| Formula | Case | Theory | Remark | Result |
|---|---|---|---|---|
| aqueous reaction of OH⁻ and N(CH3)4⁺ with Si(NHSiH3)F2-NHSiH3 (a model cluster for Si3N4) that breaks the Si–N bond | 3 further explicit waters, etchant at 1 mol/L, its parts already together, associative path | PBE0-D3(BJ)/SMD//B3LYP-D4 | this method missed its lab check; in ωB97M-V/SMD it lies below a neighboring minimum, so is no barrier from that side; the vibrations don't confirm a saddle | Gibbs energy of the first transition state relative to the separated reactants (Si-O forms and H transfer, 25 °C) 25.1 kJ/mol |
| aqueous-phase scission of the germanium–silicon bond in Ge(OH)F2-SiH3 (a molecular model for SiGe) by the F⁻ ion | 3 further explicit waters, etchant at 1 mol/L, associative path | ωB97M-V/C-PCM//B3LYP-D4 | this method missed its lab check; no saddle was found, so a constrained structure stands in for it | Gibbs energy of the first transition state relative to the separated reactants (Ge-F forms, 25 °C) 20.0 kJ/mol |
| Ga-P bond oxidation by H2O2 + H3O⁺ (aqueous, Ga(OH)2(H2O)-PH2 cluster as a model for GaP) | 3 further explicit waters, etchant at 1 mol/L, its parts already together, multistep oxidation | PBE0-D3(BJ)/SMD//B3LYP-D4 | this method missed its lab check; includes the metal's uptake of water; the metal may hold too few waters | Gibbs energy of the first transition state relative to the separated reactants (3 H transfers, 25 °C) 6.7 kJ/mol; Gibbs energy of the first intermediate relative to the separated reactants (with the bond whole and no new group other than water on the metal, 25 °C) -19.6 kJ/mol; Gibbs energy of the second transition state relative to the separated reactants (Ga-O forms and 2 H transfers, 25 °C) 16.9 kJ/mol; Gibbs energy of the second intermediate relative to the separated reactants (with the bond whole and a new group other than water on the metal, 25 °C) -13.3 kJ/mol; Gibbs energy of the third transition state relative to the separated reactants (P-O forms, Ga-P breaks, O-O breaks and H transfer, 25 °C) 45.5 kJ/mol |
| neutral Si–O bond hydrolysis in Si(OH)3–OSi(OSiH3)3 (SiO2 cluster model) in water | 3 further explicit waters, in pure water, associative path | ωB97M-V/SMD//B3LYP-D4 | this method missed its lab check; in ωB97M-V/SMD it lies below a neighboring minimum, so is no barrier from that side | Gibbs energy of the first transition state relative to the separated reactants (Si-O forms, 25 °C) 46.9 kJ/mol; Gibbs energy of the second transition state relative to the separated reactants (H transfer, 25 °C) 75.0 kJ/mol; Gibbs energy of the fourth transition state relative to the separated reactants (Si-O breaks, 25 °C) 71.8 kJ/mol |
| Ge–Ge bond scission by OH⁻ in water for the germanium model cluster Ge(GeH3)2F–GeH3 | 3 further explicit waters, etchant at 1 mol/L, associative path | r2SCAN-D4/SMD//B3LYP-D4 | this method missed its lab check; no saddle was found, so a constrained structure stands in for it | Gibbs energy of the first transition state relative to the separated reactants (Ge-O forms, 25 °C) 28.1 kJ/mol; Gibbs energy of the second transition state relative to the separated reactants (Ge-Ge breaks, 25 °C) 70.9 kJ/mol |
| aqueous SiF3-Ge(SiH3)3 + OH⁻ reaction (Si–Ge cleavage, SiGe cluster model) | 3 further explicit waters, etchant at 1 mol/L, associative path | PBE0-D3(BJ)/SMD//B3LYP-D4 | this method missed its lab check; no saddle was found, so a constrained structure stands in for it | Gibbs energy of the first transition state relative to the separated reactants (Si-O forms and H transfer, 25 °C) 38.2 kJ/mol |
| oxidation of the In–As bond in the InAs cluster model In(OH)2(H2O)-AsH2 by Cl2 in aqueous solution | 3 further explicit waters, etchant at 1 mol/L, multistep oxidation | ωB97M-V/C-PCM//B3LYP-D4 | this method missed its lab check; no saddle was found, so a constrained structure stands in for it; in ωB97M-V/SMD it lies below a neighboring minimum, so is no barrier from that side; includes the metal's uptake of water; the metal may hold too few waters | Gibbs energy of the first transition state relative to the separated reactants (In-Cl forms, As-Cl forms and Cl-Cl breaks, 25 °C) -10.2 kJ/mol |
| Ge(OH)3-OSiH3 + H2O (aqueous Ge–O cleavage, SiGe oxide cluster model) | 6 further explicit waters, in pure water, associative path | PBE0-D3(BJ)/SMD//B3LYP-D4 | this method missed its lab check; in ωB97M-V/SMD it lies below a neighboring minimum, so is no barrier from that side | Gibbs energy of the first transition state relative to the separated reactants (Ge-O forms, 25 °C) 25.4 kJ/mol; Gibbs energy of the second transition state relative to the separated reactants (H transfer, 25 °C) 25.8 kJ/mol |